Ag₃PS₄ (space group Pmn2₁, orthorhombic), bismuth-for-silver substitution (site 1 of 2), site fraction 1/12 | r2SCAN-L (remark: doubtful: it includes the strain energy of another functional's geometry) | ΔE_sub: 0.7 eV
Ni3In (space group P63/mmc), Fe substituting for Ni, 1 in 18 | PBEsol | ΔE_sub: 0.2 eV
SnZrS₂Se₂ (space group P3̄m1, trigonal), hafnium-for-tin substitution, site fraction 1/4 | vdW-DF-cx (remark: doubtful: it includes the strain energy of another functional's geometry) | ΔE_sub: -3.1 eV
alpha-PbO2-type GeO2 (space group Pbcn), Se substituting for Ge, 1 in 8 | r2SCAN+D3(BJ)-ATM | ΔE_sub: 5.3 eV
Hf5BN4 (space group I4/m), Se substituting for N, 1 in 12 | r2SCAN+D3(BJ) | ΔE_sub: 4.2 eV
SnPb₄S₅ (space group C2/m, monoclinic), arsenic-for-sulfur substitution (next to 5 Pb and 1 Sn), site fraction 1/15 | PET-MAD-S 1.6 (machine-learned potential) | ΔE_sub: 1.3 eV
epsilon-FeSi, copper-for-iron substitution, site fraction 1/16 | WC (remark: doubtful: it includes the strain energy of another functional's geometry) | ΔE_sub: 1.2 eV
L12 CuAu₃, antimony-for-gold substitution, site fraction 1/24 | r2SCAN+D3(BJ)-ATM | ΔE_sub: 0.6 eV